TiTaMoCo in F-43m
functional: r2SCAN meta-GGA
nearest neighbours (Ta–Co): 2.69 Å
nearest neighbours (Ti–Mo): 2.69 Å